DFT results

When AlBi2CoO6 [Pmm2] (biaxial ε∥ = -0.8%, (001) plane) is calculated with rev-vdW-DF2 (remark: not the ground state), the largest local spin magnetic moment μ_spin is 2.817 μ_B, the strain energy is 1.403 meV per atom and the avg. in-plane stress (+ = tension) is -2.075 GPa.

We ran DFT (PBE) on KCrSe2 [R-3m] (+1.5% biaxial strain in the (0001) plane) and found that its largest local spin magnetic moment μ_spin is 3.062 μ_B, its strain energy is 3.028 meV per atom and its avg. in-plane stress (+ = tension) is 1.376 GPa.

When O7TlV3 [P2_1/m] is calculated with DFT (r2SCAN), the largest local spin magnetic moment μ_spin is 1.090 μ_B.

We ran HSEsol on O6Pb2SbV [Amm2] and found that its largest local spin magnetic moment μ_spin is 1.645 μ_B.